Computed values

crystal  space group  functional  formation energy [eV per atom]
tetragonal Pd2BaSbF  P4/nmm  r2SCAN+rVV10  -1.41
Mn5Ga4Al  P4/mmm  r²SCAN  -0.25
orthorhombic Mn2CuTlTe3  Cmme  r2SCAN+rVV10  -0.34
Ac2AgO4  I4/mmm  r²SCAN  -2.51